formula; case; functional; remark; oxygen-17 quadrupolar coupling C_Q [MHz]; EFG asymmetry parameter η
a-InGaZnO4; "O atom (bonded to 1 Ga and 3 Zn; 3.25 Å from the defect) at interstitial H (charge -1; as a hydroxyl; nearest metals Zn at 2.5 Å, Ga at 2.7 Å, Zn at 2.7 Å, In at 2.8 Å and Zn at 2.8 Å)"; r2SCAN; "such values missed their lab check; a learned potential made the glass; metals trap two of the electrons, and in HSE06 such forms are almost never as stable as charge +1; includes a lasting rearrangement of the glass"; 3.42; 0.37